HSE run on GaN (gallium nitride), Mg–Cd complex (Mg_Ga–Cd_Ga), charge 0, spin 1, about Cs symmetry, nucleus: Ga with 4 N at 1.92 to 1.94 Å, 1.92 Å from the atom with the most spin, mean of 2 alike (remark: the isotropic part lacks core polarization) finished: principal ⁶⁹Ga hyperfine value (smallest in size) = -49.2 MHz, principal ⁶⁹Ga hyperfine value (middle in size) = -49.9 MHz, principal ⁶⁹Ga hyperfine value (largest in size) = -51.3 MHz